Simulation summary

Mg2Pb5S7 in C2/m, No. 12 by HSE12s => computed maximum gap around the Fermi energy 0.480 eV, computed gap between the highest occupied and lowest unoccupied levels 0.480 eV
V11Mo in Immm, (001) surface, 6.3 Å film by r2SCAN => surface energy σ 2.8 J m⁻²